tetragonal Sr₂SeF₂ in I4/mmm, #139 by DFT-HSE06 (remark: doubtful) → CBM effective mass 0.55 m_0
In3P2Sb in I-4m2, at 2 GPa by DFT-PBEsol → lowest zone-centre optic mode frequency (negative when imaginary) 36.27 cm-1, average κL at 300 K 10.47 W/m-K, κL (⊥ c, 300 K) 12.30 W/m-K, average κL at 300 K (isotopically pure) 10.50 W/m-K
rhombohedral YLiTeSe in R3m, #160 by r2SCAN+D3(BJ) → static dielectric constant ε0 18.0
tetragonal silver gold germanide Ag₄Au₄Ge in I4/mmm, #139 by MS-B86bl → ΔHf -0.02 eV/atom